Simulation summary

According to r2SCANh, Ca2Os3O8 in Cm, no. 8 has a formation energy per atom of -1.71 eV per atom.
At the r2SCAN+rVV10 level, Laves phase CsBi2 shows a formation energy per atom of -0.40 eV per atom.
At the r2SCAN+rVV10 level, Ca2SeS in R-3m shows a formation energy per atom of -2.41 eV per atom.
At the r2SCAN meta-GGA level, Hf3TaNi4InSn3 in P-4m2 shows a formation energy per atom of -0.53 eV per atom.
According to r2SCAN meta-GGA, Fe2Al3Si in Fd-3m has a formation energy per atom of -0.26 eV per atom.
According to r2SCAN meta-GGA, BaHfGe3O9 in P-6c2 has a formation energy per atom of -2.50 eV per atom.
According to r2SCAN+rVV10, Na2Tl4Sr9O12 in C2/m, no. 12 has a formation energy per atom of -2.35 eV per atom.
At the r2SCAN+U level, HgMnTe3O12 in P21/c, no. 14 shows a formation energy per atom of -1.12 eV per atom.